Calculated properties

According to PBEsol, CsCl-type RuSi(110) surface [Pm-3m] (thickness t = 8.2 Å) has a density of states within about 0.2 eV of the Fermi level of 0.494 states/eV per atom. At the PBEsol level, cubic LaB6 [Pm-3m] shows a density of states within about 0.2 eV of the Fermi level of 0.128 states/eV per atom. According to PW91, cubic Co3Cu(111) surface [Pm-3m] (thickness t = 8.2 Å) (remark: doubtful) has a density of states within about 0.2 eV of the Fermi level of 0.996 states/eV per atom and a spin polarisation near the Fermi level of -64.08 %. At the PBEsol level, hexagonal AlV [P-6m2] shows a density of states within about 0.2 eV of the Fermi level of 0.687 states/eV per atom. According to PBEsol, hexagonal PtPdSi(10-10) surface [P-62m] (thickness t = 11.1 Å) has a density of states within about 0.2 eV of the Fermi level of 0.262 states/eV per atom. According to PBEsol, a (100)-oriented slab of Ni2MnGa (film thickness ca. 8 Å, Miller indices {110} in the underlying tetragonal lattice, Sc substitution at the outermost Mn positions) has a density of states within about 0.2 eV of the Fermi level of 0.645 states/eV per atom, a spin polarisation near the Fermi level of -16.02 % and a largest spin moment on one atom of 2.925 μB. At the PBEsol level, monoclinic Ti2GaSeS2(100) surface [C2] (thickness t = 10.6 Å) shows a density of states within about 0.2 eV of the Fermi level of 0.718 states/eV per atom. At the PBE level, the (111) surface of fluorite-type CoSi2 [Fm-3m] (9.3 Å film) shows a density of states within about 0.2 eV of the Fermi level of 0.673 states/eV per atom. According to PBE, orthorhombic Ir3Pt(010) surface [Pmmn] (thickness t = 7.7 Å) has a density of states within about 0.2 eV of the Fermi level of 1.364 states/eV per atom. According to revPBE+D3, rhombohedral InAlAsSb [R3m] (remark: doubtful) has a density of states within about 0.2 eV of the Fermi level of 0.029 states/eV per atom. According to PW91, orthorhombic Au3In(100) surface [Pmmn] (thickness t = 4.7 Å) has a density of states within about 0.2 eV of the Fermi level of 0.373 states/eV per atom. At the r²SCAN level, trigonal ZrTiVN3(11-20) surface [P3m1] (thickness t = 4.6 Å) shows a density of states within about 0.2 eV of the Fermi level of 0.510 states/eV per atom. According to PBEsol, orthorhombic PtPdSi2(010) surface [Pmn21] (thickness t = 16.6 Å) has a density of states within about 0.2 eV of the Fermi level of 0.364 states/eV per atom. According to PBE, trigonal LiCuSn2(11-20) surface [P-3m1] (thickness t = 4.2 Å) (remark: doubtful) has a density of states within about 0.2 eV of the Fermi level of 0.242 states/eV per atom. According to PBE, monoclinic Sn6Ge3PbSi2(100) surface [C2] (thickness t = 19.9 Å) has a density of states within about 0.2 eV of the Fermi level of 0.188 states/eV per atom. At the PBEsol level, orthorhombic W2CoB2 [Immm] shows a density of states within about 0.2 eV of the Fermi level of 0.476 states/eV per atom. According to LDA, an ultrathin sheet of monoclinic As4P3I3 [Cm] (2 layers thick) has a density of states within about 0.2 eV of the Fermi level of 0.350 states/eV per atom. At the PBEsol level, monoclinic Fe4Co(100) surface [C2/m] (thickness t = 10.5 Å) (remark: doubtful) shows a density of states within about 0.2 eV of the Fermi level of 1.881 states/eV per atom. At the vdW-DF-cx level, trigonal SrSi2(11-20) surface [P-3m1] (thickness t = 9.9 Å) (remark: doubtful) shows a density of states within about 0.2 eV of the Fermi level of 0.254 states/eV per atom. At the r²SCAN level, CsCl-type CoFe(110) surface (thickness t = 7.9 Å) shows a density of states within about 0.2 eV of the Fermi level of 0.417 states/eV per atom, a spin polarisation near the Fermi level of -45.05 % and a largest spin moment on one atom of 3.090 μB. According to PBE+D3(BJ), an ultrathin sheet of monoclinic HfZrSe2Te2 [P2/m] (2 layers thick) has a density of states within about 0.2 eV of the Fermi level of 0.194 states/eV per atom. According to PBE, trigonal CoPdNi(11-20) surface [P3m1] (thickness t = 3.9 Å) has a density of states within about 0.2 eV of the Fermi level of 1.454 states/eV per atom, a spin polarisation near the Fermi level of -74.40 % and a largest spin moment on one atom of 2.041 μB. According to PBE, a (001)-oriented slab of CuAl5 (film thickness ~13 Å, {111}-oriented with respect to the parent cubic axes, Ga in place of the outermost Al) (remark: doubtful) has a density of states within about 0.2 eV of the Fermi level of 0.340 states/eV per atom. At the LDA level, body-centered cubic K(001) surface (thickness t = 5.2 Å) (remark: doubtful) shows a density of states within about 0.2 eV of the Fermi level of 0.845 states/eV per atom. According to LDA+SOC, cubic AcH2(111) surface [Fm-3m] (thickness t = 16.9 Å) has a density of states within about 0.2 eV of the Fermi level of 0.267 states/eV per atom. At the PBEsol level, monoclinic PtCu3(100) surface [P2/m] (thickness t = 12.6 Å) shows a density of states within about 0.2 eV of the Fermi level of 0.419 states/eV per atom. At the r²SCAN level, tetragonal Nb2TaCN2(110) surface [I4mm] (thickness t = 4.4 Å) shows a density of states within about 0.2 eV of the Fermi level of 0.471 states/eV per atom. According to PBEsol, orthorhombic TiPdSi2 [Pmn21] has a density of states within about 0.2 eV of the Fermi level of 0.417 states/eV per atom. At the AM05 level, monoclinic AuIn4(100) surface [C2/m] (thickness t = 12.1 Å) shows a density of states within about 0.2 eV of the Fermi level of 0.410 states/eV per atom. At the optB88-vdW level, monoclinic Co4Pt2Ni(100) surface [C2/m] (thickness t = 4.2 Å) shows a density of states within about 0.2 eV of the Fermi level of 1.346 states/eV per atom, a spin polarisation near the Fermi level of -73.41 % and a largest spin moment on one atom of 1.907 μB. At the AM05 level, hexagonal Zr2AlN(10-10) surface [P63/mmc] (thickness t = 14.0 Å) shows a density of states within about 0.2 eV of the Fermi level of 0.582 states/eV per atom. At the LDA level, CsCl-type ScAg shows a density of states within about 0.2 eV of the Fermi level of 0.877 states/eV per atom and a mean Fermi velocity of 4.192 10⁵ m/s.